With AM05, we obtain for Cd6S5Se in P3m1, trigonal a volume of 26 Å³ per atom.